trigonal CuMgO6Zn4 (space group P3m1), +3% equibiaxial strain in (0001) by MACE-MPA-0 (machine-learned potential) => volume 12.6 Å³ per atom
HfZrC2O8 (space group I-4m2), at 1.5 GPa by PBEsol => hole mass (harmonic mean over directions) 2.131 m_e